Computed values

[rev-vdW-DF2] reaction Ni(EtCp)* → Ni* + (EtCp)* on Si-terminated NiSi2(111) (remark: this method missed its lab check): activation energy (E_a) relative to the adsorbed reactant state = 0.70 eV
[rev-vdW-DF2] H-transfer step from adsorbed CH₃CCH to the W(110) surface, CH₃CCH* → CH₂CCH* + H* (remark: this method missed its lab check): activation energy (E_a) relative to the adsorbed reactant state = 0.67 eV, energy of the activated complex relative to the reactant in the gas phase = -3.74 eV
[RPBE//rev-vdW-DF2] the reaction AlHBr* → AlH* + Br* on Al-terminated γ-TiAl(110): activation energy (E_a) relative to the adsorbed reactant state = 0.27 eV
[optB88-vdW//rev-vdW-DF2] H-transfer step from adsorbed NHN to the Rh(111) surface, NHN* → N₂* + H* (remark: the same calculation in rev-vdW-DF2 missed its lab check; the saddle is mainly another motion than the bond's breaking): activation energy (E_a) relative to the adsorbed reactant state = 0.66 eV
[RPBE//rev-vdW-DF2] O-transfer step from adsorbed OBO to the Ru(0001) surface, OBO* → BO* + O*: activation energy (E_a) relative to the adsorbed reactant state = 1.17 eV
[r²SCAN+rVV10//rev-vdW-DF2] elementary step *Ir(CH₃C(O)CC(CH₃)O)(acac) → *Ir(acac) + *CH₃C(O)CC(CH₃)O over Ir(211), acac: acetylacetonate (remark: the same calculation in rev-vdW-DF2 missed its lab check): activation energy (E_a) relative to the adsorbed reactant state = 0.81 eV
[rev-vdW-DF2] surface step RuCl₂(CO)₃(ads) → RuCl(CO)₃(ads) + Cl(ads) on CsCl-structured RuSi(110) with mixed Ru/Si termination (remark: this method missed its lab check): activation energy (E_a) relative to the adsorbed reactant state = 0.28 eV, energy of the activated complex relative to the reactant in the gas phase = -2.88 eV
[RPBE//rev-vdW-DF2] F loss from adsorbed Mo(NH)F₄ to give Mo(NH)F₃* and F* on β-Mo₂N(001) with Mo/N termination: activation energy (E_a) relative to the adsorbed reactant state = 0.56 eV
[RPBE//rev-vdW-DF2] formation of cyclo[CH₂CH₂CH₂CHCH]* and H* from cyclo[CH₂CH₂CH₂CH₂CH]* on the Ni(111) facet: activation energy (E_a) relative to the adsorbed reactant state = 0.20 eV
[RPBE//rev-vdW-DF2] H₂O₂(a) → 2 OH(a) over Cu(111): activation energy (E_a) relative to the adsorbed reactant state = 0.20 eV, energy of the activated complex relative to the reactant in the gas phase = 0.27 eV
[r²SCAN+rVV10//rev-vdW-DF2] reaction Ni(iPr-dad)2* → Ni(CH3CH(CH3)NCHCHNC(CH3)CH3)(iPr-dad)* + H* on Al/Ni-terminated NiAl(110), iPr-dad: 1,4-diisopropyl-1,4-diazabutadiene (remark: the same calculation in rev-vdW-DF2 missed its lab check): activation energy (E_a) relative to the adsorbed reactant state = 0.27 eV, energy of the activated complex relative to the reactant in the gas phase = -0.96 eV
[rev-vdW-DF2] the reaction HCO* → CO* + H* on Sc/Si-terminated ScSi(010) (axes c < a < b) (remark: this method missed its lab check; the program warned about an electronic state): activation energy (E_a) relative to the adsorbed reactant state = 0.67 eV
[optB88-vdW//rev-vdW-DF2] the reaction CH2NH* → CH2N* + H* on Mo(321) (remark: the same calculation in rev-vdW-DF2 missed its lab check): activation energy (E_a) relative to the adsorbed reactant state = 0.96 eV, energy of the activated complex relative to the reactant in the gas phase = -1.62 eV
[r²SCAN+rVV10//rev-vdW-DF2] reaction Cu(acac)2* → Cu(CH3C(O)CHC(CH2)O)(acac)* + H* on Al-terminated θ-CuAl2(001) precovered with 2.7 CH3CH(CH2)CH3 per nm², 1.83 nm² cell, acac: acetylacetonate (remark: the same calculation in rev-vdW-DF2 missed its lab check on clean surfaces' barriers; the surface itself rearranges; it may split as it lands; the search may have missed a lower arrangement of the layer): activation energy (E_a) relative to the adsorbed reactant state = 0.98 eV
[r²SCAN+rVV10//rev-vdW-DF2] reaction Mo(OH)* → Mo* + OH* on Si-terminated hexagonal MoSi2(10-11) (remark: the same calculation in rev-vdW-DF2 missed its lab check; the saddle has no imaginary mode on a rigid slab): activation energy (E_a) relative to the adsorbed reactant state = 0.87 eV
[optB88-vdW//rev-vdW-DF2] the reaction CH3CHCHC(CH3)O* → CH3CCHC(CH3)O* + H* on Al-terminated RuAl(100) (remark: the same calculation in rev-vdW-DF2 missed its lab check): activation energy (E_a) relative to the adsorbed reactant state = 1.33 eV, energy of the activated complex relative to the reactant in the gas phase = -1.50 eV
[optB88-vdW//rev-vdW-DF2] decomposition of adsorbed Ta((CH₃)₃CNH)(NH) to adsorbed Ta(NH) and (CH₃)₃CNH on the nitrogen-terminated (101̄1) surface of ε-TaN (remark: the same calculation in rev-vdW-DF2 missed its lab check): activation energy (E_a) relative to the adsorbed reactant state = 0.75 eV
[optB88-vdW//rev-vdW-DF2] transfer of one H atom from adsorbed cyclo[CH₂CH₂CH₂CHCH] to the surface, giving cyclo[CH₂CH₂CHCHCH]*, on the silicon-terminated (101̄2) facet of TaSi₂ (remark: the same calculation in rev-vdW-DF2 missed its lab check): activation energy (E_a) relative to the adsorbed reactant state = 0.75 eV, energy of the activated complex relative to the reactant in the gas phase = -0.27 eV
[optB88-vdW//rev-vdW-DF2] elementary step CHOH* → HCO* + H* at the Co/Si-terminated (100) surface of CoSi (remark: the same calculation in rev-vdW-DF2 missed its lab check): activation energy (E_a) relative to the adsorbed reactant state = 0.45 eV
[r²SCAN+rVV10//rev-vdW-DF2] reaction Mo(N(CH3)2)2* → Mo(N(CH3)2)* + N(CH3)2* on Si-terminated Mo3Si(110) (remark: the same calculation in rev-vdW-DF2 missed its lab check): activation energy (E_a) relative to the adsorbed reactant state = 0.77 eV
[optB88-vdW//rev-vdW-DF2] the reaction SiHN(C(CH3)(NCH3))(CH3)* → SiN(C(CH3)(NCH3))(CH3)* + H* on Ni-terminated δ-Ni2Si(100) (axes b < a < c) (remark: the same calculation in rev-vdW-DF2 missed its lab check; the surface itself rearranges): activation energy (E_a) relative to the adsorbed reactant state = 0.04 eV
[r²SCAN+rVV10//rev-vdW-DF2] splitting of Ti(HBr)(NH₂)* into Ti(NH₂)* + HBr* on the mixed nitrogen/titanium-terminated TiN(100) surface (remark: the same calculation in rev-vdW-DF2 missed its lab check; freeing the products takes more than this barrier; a reactant or product has no intact minimum): activation energy (E_a) relative to the adsorbed reactant state = 0.54 eV
[RPBE//rev-vdW-DF2] NH₃* → NH₂* + H* on the Si-terminated CoSi₂(111) surface (remark: a stray imaginary mode, so a lower structure may lie near): activation energy (E_a) relative to the adsorbed reactant state = 1.02 eV, energy of the activated complex relative to the reactant in the gas phase = 0.55 eV
[r²SCAN+rVV10//rev-vdW-DF2] dissociation of adsorbed SiBrCl₃ into adsorbed SiBrCl₂ and adsorbed Cl on the Si-terminated (021) surface of C49-TiSi₂ (indexed with a < c < b) (remark: the same calculation in rev-vdW-DF2 missed its lab check): activation energy (E_a) relative to the adsorbed reactant state = 0.73 eV, energy of the activated complex relative to the reactant in the gas phase = 0.34 eV